Calculated properties

Li (single atom) / free-standing pristine 1L 1T-SnS2, where it lands, in a periodic sheet of 48 atoms / HSE06+rVV10 on r²SCAN+rVV10 geometries (remark: the spin state depends on the k-mesh) / highest occupied molecular orbital (HOMO) energy with respect to the vacuum on the atom's side of the sheet -4.89 eV / bottom empty electronic level, measured from the vacuum level on the side where the atom sits -4.61 eV
one Pt atom on a free-standing trigonal-prismatic (1H) MoS2 monolayer missing two adjacent S atoms from its upper face, where it lands from above, in a periodic sheet of 79 atoms / HSE06+rVV10 on r²SCAN+rVV10 geometries / highest occupied molecular orbital (HOMO) energy with respect to the vacuum on the atom's side of the sheet -6.15 eV / bottom empty electronic level, measured from the vacuum level on the side where the atom sits -4.62 eV
one Y atom on free-standing monolayer 1H-MoS2 with one Mo vacancy, where it lands, in a periodic sheet of 80 atoms / HSE06+rVV10 on r²SCAN+rVV10 geometries / highest occupied molecular orbital (HOMO) energy with respect to the vacuum on the atom's side of the sheet -4.97 eV / bottom empty electronic level, measured from the vacuum level on the side where the atom sits -4.13 eV
one Ru atom on free-standing monolayer h-BN with a single B vacancy, at 4% biaxial tension, where it lands, in a periodic sheet of 71 atoms / r²SCAN+rVV10 / highest occupied molecular orbital (HOMO) energy with respect to the vacuum on the atom's side of the sheet -4.55 eV / bottom empty electronic level, measured from the vacuum level on the side where the atom sits -3.64 eV
single Pd adatom on freestanding 1H-MoS2 monolayer with a vertical O_S + O_S substitutional pair, where it lands, in a periodic sheet of 81 atoms / r²SCAN+rVV10 / highest occupied molecular orbital (HOMO) energy with respect to the vacuum on the atom's side of the sheet -5.68 eV / bottom empty electronic level, measured from the vacuum level on the side where the atom sits -4.28 eV
K/1T-PtS2 monolayer with one upper-face S monovacancy (one K atom, no substrate), where it lands from above, in a periodic sheet of 47 atoms / HSE06+rVV10 on r²SCAN+rVV10 geometries / highest occupied molecular orbital (HOMO) energy with respect to the vacuum on the atom's side of the sheet -5.02 eV / bottom empty electronic level, measured from the vacuum level on the side where the atom sits -3.98 eV
one Re atom on free-standing monolayer h-BN with a V_B + 3 O complex (single B vacancy, 3 rim atoms replaced by O), where it lands, in a periodic sheet of 71 atoms / HSE06+rVV10 on r²SCAN+rVV10 geometries / highest occupied molecular orbital (HOMO) energy with respect to the vacuum on the atom's side of the sheet -4.40 eV / bottom empty electronic level, measured from the vacuum level on the side where the atom sits -1.89 eV
one Au atom on free-standing monolayer 1H-MoS2 with a vacancy of one Mo and three of its S neighbours (cut from the upper face), where it lands from above, in a periodic sheet of 77 atoms / r²SCAN+rVV10 / highest occupied molecular orbital (HOMO) energy with respect to the vacuum on the atom's side of the sheet -5.71 eV / bottom empty electronic level, measured from the vacuum level on the side where the atom sits -5.25 eV
one Zn atom on free-standing pristine monolayer 1T-HfS2, where it lands, in a periodic sheet of 48 atoms / HSE06+rVV10 on r²SCAN+rVV10 geometries / highest occupied molecular orbital (HOMO) energy with respect to the vacuum on the atom's side of the sheet -5.99 eV / bottom empty electronic level, measured from the vacuum level on the side where the atom sits -4.92 eV
one Zn atom on free-standing monolayer 1T-PtS2 with two S vacancies, one in each face and as close as they can be, where it lands, in a periodic sheet of 46 atoms / r²SCAN+rVV10 / highest occupied molecular orbital (HOMO) energy with respect to the vacuum on the atom's side of the sheet -5.76 eV / bottom empty electronic level, measured from the vacuum level on the side where the atom sits -5.02 eV
In (single atom) / free-standing pristine 1L 1T-HfS2, where it lands, in a periodic sheet of 48 atoms / HSE06+rVV10 on r²SCAN+rVV10 geometries (remark: the spin state depends on the k-mesh) / highest occupied molecular orbital (HOMO) energy with respect to the vacuum on the atom's side of the sheet -4.68 eV / bottom empty electronic level, measured from the vacuum level on the side where the atom sits -4.44 eV
Zr adatom on pristine freestanding monolayer h-BN, where it lands, in a periodic sheet of 72 atoms / HSE06+rVV10 on r²SCAN+rVV10 geometries / highest occupied molecular orbital (HOMO) energy with respect to the vacuum on the atom's side of the sheet -3.44 eV / bottom empty electronic level, measured from the vacuum level on the side where the atom sits -2.01 eV
one Sn atom on free-standing monolayer 1H-MoS2 with O in place of one S of the upper face, where it lands from above, in a periodic sheet of 81 atoms / r²SCAN+rVV10 / highest occupied molecular orbital (HOMO) energy with respect to the vacuum on the atom's side of the sheet -4.49 eV / bottom empty electronic level, measured from the vacuum level on the side where the atom sits -4.32 eV
one Pd atom on free-standing pristine monolayer 1H-MoTe2, where it lands, in a periodic sheet of 63 atoms / HSE06+rVV10 on r²SCAN+rVV10 geometries / highest occupied molecular orbital (HOMO) energy with respect to the vacuum on the atom's side of the sheet -5.25 eV / bottom empty electronic level, measured from the vacuum level on the side where the atom sits -3.72 eV
single Al atom on free-standing monolayer 1H-MoSe2 with a V_MoSe6 vacancy complex (one Mo and its six Se neighbours missing), where it lands, in a periodic sheet of 74 atoms / r²SCAN+rVV10 / highest occupied molecular orbital (HOMO) energy with respect to the vacuum on the atom's side of the sheet -5.45 eV / bottom empty electronic level, measured from the vacuum level on the side where the atom sits -5.19 eV
one Cu atom on free-standing monolayer h-BN with a four-atom hole (one N and its three neighbours) whose 6 rim atoms each carry one H, where it lands, in a periodic sheet of 74 atoms / HSE06+rVV10 on r²SCAN+rVV10 geometries / highest occupied molecular orbital (HOMO) energy with respect to the vacuum on the atom's side of the sheet -4.45 eV / bottom empty electronic level, measured from the vacuum level on the side where the atom sits -2.60 eV
single yttrium adatom on suspended monolayer MoSe2 (1H polytype) without defects, where it lands, in a periodic sheet of 81 atoms / r²SCAN+rVV10 / highest occupied molecular orbital (HOMO) energy with respect to the vacuum on the atom's side of the sheet -3.85 eV / bottom empty electronic level, measured from the vacuum level on the side where the atom sits -3.63 eV
isolated Li atom on defective free-standing ML 1H-MoSe2 (one V_Se, upper Se sublayer), where it lands from above, in a periodic sheet of 80 atoms / HSE06+rVV10 on r²SCAN+rVV10 geometries / highest occupied molecular orbital (HOMO) energy with respect to the vacuum on the atom's side of the sheet -5.22 eV / bottom empty electronic level, measured from the vacuum level on the side where the atom sits -4.02 eV
single strontium adatom on suspended monolayer MoTe2 (1H polytype) without defects, where it lands, in a periodic sheet of 63 atoms / r²SCAN+rVV10 / highest occupied molecular orbital (HOMO) energy with respect to the vacuum on the atom's side of the sheet -3.48 eV / bottom empty electronic level, measured from the vacuum level on the side where the atom sits -3.26 eV
single silver adatom on suspended monolayer WS2 (1H polytype) without defects, where it lands, in a periodic sheet of 81 atoms / HSE06+rVV10 on r²SCAN+rVV10 geometries / highest occupied molecular orbital (HOMO) energy with respect to the vacuum on the atom's side of the sheet -4.41 eV / bottom empty electronic level, measured from the vacuum level on the side where the atom sits -3.73 eV
single Ta atom on free-standing ML 1T-ZrS2 with a top-bottom S vacancy pair at the shortest possible separation, where it lands, in a periodic sheet of 46 atoms / HSE06+rVV10 on r²SCAN+rVV10 geometries / highest occupied molecular orbital (HOMO) energy with respect to the vacuum on the atom's side of the sheet -5.27 eV / bottom empty electronic level, measured from the vacuum level on the side where the atom sits -4.93 eV
one Bi atom on free-standing pristine monolayer 1H-WSe2, where it lands, in a periodic sheet of 81 atoms / r²SCAN+rVV10 / highest occupied molecular orbital (HOMO) energy with respect to the vacuum on the atom's side of the sheet -5.15 eV / bottom empty electronic level, measured from the vacuum level on the side where the atom sits -3.63 eV
one Ni atom on free-standing monolayer 1H-WS2 with O in place of one S of the upper face, where it lands from above, in a periodic sheet of 81 atoms / r²SCAN+rVV10 / highest occupied molecular orbital (HOMO) energy with respect to the vacuum on the atom's side of the sheet -5.26 eV / bottom empty electronic level, measured from the vacuum level on the side where the atom sits -3.87 eV
free-standing monolayer 1T-SnS2 with two S vacancies, one in each face and as close as they can be, in a periodic sheet of 46 atoms / HSE06+rVV10 on r²SCAN+rVV10 geometries / vacuum-referenced HOMO energy -6.42 eV / bottom empty electronic level, measured from the vacuum level -4.85 eV
Fe adatom on freestanding 1H-MoS2 (monolayer) with one Mo atom substituted by Nb, where it lands, in a periodic sheet of 81 atoms / r²SCAN+rVV10 / highest occupied molecular orbital (HOMO) energy with respect to the vacuum on the atom's side of the sheet -5.18 eV / bottom empty electronic level, measured from the vacuum level on the side where the atom sits -4.08 eV
Fe/1T-HfS2 monolayer with one upper-face S monovacancy (one Fe atom, no substrate), where it lands from above, in a periodic sheet of 47 atoms / r²SCAN+rVV10 / highest occupied molecular orbital (HOMO) energy with respect to the vacuum on the atom's side of the sheet -5.33 eV / bottom empty electronic level, measured from the vacuum level on the side where the atom sits -4.82 eV
W/1T-HfSe2 monolayer with one upper-face Se monovacancy (one W atom, no substrate), where it lands from above, in a periodic sheet of 47 atoms / HSE06+rVV10 on r²SCAN+rVV10 geometries / highest occupied molecular orbital (HOMO) energy with respect to the vacuum on the atom's side of the sheet -5.52 eV / bottom empty electronic level, measured from the vacuum level on the side where the atom sits -4.52 eV
one Fe atom on a free-standing trigonal-prismatic (1H) WSe2 monolayer missing two adjacent Se atoms from its upper face, where it lands from above, in a periodic sheet of 79 atoms / r²SCAN+rVV10 / highest occupied molecular orbital (HOMO) energy with respect to the vacuum on the atom's side of the sheet -4.63 eV / bottom empty electronic level, measured from the vacuum level on the side where the atom sits -4.06 eV
one Cu atom adsorbed on a freestanding 1H-MoS2 monolayer bearing one upper-surface V_S, at 2% biaxial tension, where it lands from above, in a periodic sheet of 80 atoms / HSE06+rVV10 on r²SCAN+rVV10 geometries / highest occupied molecular orbital (HOMO) energy with respect to the vacuum on the atom's side of the sheet -5.77 eV / bottom empty electronic level, measured from the vacuum level on the side where the atom sits -4.87 eV
Na (single atom) / free-standing pristine 1L 1T-PtSe2, where it lands, in a periodic sheet of 48 atoms / r²SCAN+rVV10 (remark: the spin state depends on the k-mesh) / highest occupied molecular orbital (HOMO) energy with respect to the vacuum on the atom's side of the sheet -3.90 eV / bottom empty electronic level, measured from the vacuum level on the side where the atom sits -3.59 eV
one Ta atom on free-standing monolayer 1H-WSe2 with a vacancy of one W and three of its Se neighbours (cut from the upper face), where it lands from above, in a periodic sheet of 77 atoms / r²SCAN+rVV10 / highest occupied molecular orbital (HOMO) energy with respect to the vacuum on the atom's side of the sheet -5.07 eV / bottom empty electronic level, measured from the vacuum level on the side where the atom sits -4.76 eV
one Li atom on free-standing pristine monolayer 1H-MoS2, at 4% biaxial tension, where it lands, in a periodic sheet of 81 atoms / HSE06+rVV10 on r²SCAN+rVV10 geometries (remark: the spin state depends on the k-mesh) / highest occupied molecular orbital (HOMO) energy with respect to the vacuum on the atom's side of the sheet -4.86 eV / bottom empty electronic level, measured from the vacuum level on the side where the atom sits -4.53 eV